Computed values

H₂* → 2 H* on (CH₃)₃CN-precovered Mo(321) (3.0 (CH₃)₃CN/nm²), surface cell area 1.67 nm² by r²SCAN+rVV10//rev-vdW-DF2 (remark: the same calculation in rev-vdW-DF2 missed its lab check on clean surfaces' barriers; the layer has a lower arrangement that the search missed; the layer rearranges into a higher form than its reference, and a lower one may exist; the search may have missed a lower arrangement of the layer; the clean surface's cell may differ in width; the top lies below the separated reactants or products) -> energy of the transition state less that on the clean surface, both relative to the gas 0.27 eV
reaction Ru(Me-amd)2(CO)2* → Ru(CH3NC(CH3)NCH2)(Me-amd)(CO)2* + H* on Ru(0001) precovered with 1.9 Me-amd per nm², 1.59 nm² cell, Me-amd: N,N'-dimethylacetamidinate by optB88-vdW//rev-vdW-DF2 (remark: the same calculation in rev-vdW-DF2 missed its lab check on clean surfaces' barriers; the clean surface was searched harder than the layer) -> energy of the transition state less that on the clean surface, both relative to the gas 1.03 eV
step 1,3-cyclohexadiene* → cyclo[CH₂CHCHCHCHCH]* + H* on Rh(111) bearing a precoverage of 3.0 PF₃ per nm², 1.01 nm² cell, chd: 1,3-cyclohexadiene by optB88-vdW//rev-vdW-DF2 (remark: the same calculation in rev-vdW-DF2 missed its lab check on clean surfaces' barriers; the saddle is mainly another motion than the bond's breaking; the clean surface's value is doubtful) -> energy of the transition state less that on the clean surface, both relative to the gas 0.11 eV
the reaction Ir(C2H4)2(Cp)* → Ir(C2H4)2* + (Cp)* on Ir(111) precovered with 1.2 (Cp) per nm², 1.61 nm² cell by r²SCAN+rVV10//rev-vdW-DF2 (remark: the same calculation in rev-vdW-DF2 missed its lab check on clean surfaces' barriers; the clean surface's value is doubtful; DFT didn't follow the whole path; it binds differently on the clean surface) -> energy of the transition state less that on the clean surface, both relative to the gas 0.60 eV